Computed values

HfZrSn2Se8, 2D slab by HSE06 -> calculated minimum direct band gap 1.745 eV
HfSSe, 2D slab, +1.6% biaxial strain in its plane by HSE06@PBE -> calculated minimum direct band gap 2.654 eV
ScGa3C3 (space group P6_3/mmc, no. 194), on the lattice of ScAl3C3 by HSE06 -> calculated minimum direct band gap 2.534 eV
SnSiO4 (space group Cmmm, no. 65), -0.75% biaxial strain in the (001) plane by LDA -> calculated minimum direct band gap 2.190 eV